crystal, symmetry, method, remark, result, observed
D03 Fe3Ga, Fm-3m, HSE06+D3, -, net spin moment 2.19 μB/atom, -
FeV2O4, Fd-3m, HSE06+D3, D3 may have made this false, net spin moment 1.14 μB/atom, "saturation moment per atom 0.151 μB (spinel, 4 K)"
LiLuF4, I41/a, DFT (r2SCAN), -, formation energy per atom -4.01 eV/atom, -
CaO, -, r2SCAN+D4, -, TO phonon frequency at Γ 288 cm-1, zone-centre TO phonon 295 cm⁻¹